Computed values

| Crystal | Functional | Remark | ΔEr (each adsorbed species calculated separately) [eV] |
|---|---|---|---|
| the reaction CHCHCHCHCH* → CHCHCHCHC* + H* on Ru(10-11) | r2SCAN+rVV10//rev-vdW-DF2 | not checked against measurements | -0.77 |
| reaction MoH2Cp2* → MoH2(Cp)* + (Cp)* on Mo(321) | r2SCAN+rVV10//rev-vdW-DF2 | this method puts whole depositions too far uphill | -1.85 |